Calculated properties

With r²SCAN, we obtain for an O atom (bonded to 2 Ga and 2 Zn; 3.38 Å from the defect) at interstitial H (charge -1; as a hydroxyl; nearest metals Ga at 2.5 Å, In at 2.8 Å, Zn at 3.1 Å, Ga at 3.2 Å and Zn at 5.4 Å) in low-density a-InGaZnO₄ model with ρ = 5.24 g·cm⁻³ (remark: not checked against measurements; a learned potential made the glass; it may ionize in a larger cell; metals trap two of the electrons, and in HSE06 such forms are almost never as stable as charge +1; includes a lasting rearrangement of the glass; without the cell's charged background, about 0.2 eV higher per unit of positive charge; with the core hole its sign may differ) an initial-state ΔBE(O 1s) vs. the O mean in the defect-free film of 1.01 eV and an initial-state O 1s core-level binding energy shift relative to the same atom in the defect-free structure of 0.53 eV.